## zinc blende Ge0.5Si0.5 [F-43m], Se_Ge
HSE06 results
remark: unreliable, as a larger cell changes the relaxation energy greatly
mean phonon energy (electron capture at charge +2): 34 meV